## orthorhombic Ba$_{2}$InBi$_{2}$F (space group P2$_{1}$2$_{1}$2$_{1}$), elements: metals
r2SCAN+rVV10 results
energy of the cheapest swap of two unlike atoms: 2.22 eV

## cubic HfFeSn (space group F$\bar{4}$3m), elements: metals
DFT (r2SCAN) results
remark: another defect is cheaper
energy of the cheapest swap of two unlike atoms: 2.54 eV

## ThAl4C4 (space group P2/m)
DFT (r2SCAN) results
energy of the cheapest swap of two unlike atoms: 0.71 eV

## hexagonal ScNiAs (space group P$\bar{6}$2m)
DFT (r2SCAN) results
energy of the cheapest swap of two unlike atoms: 2.57 eV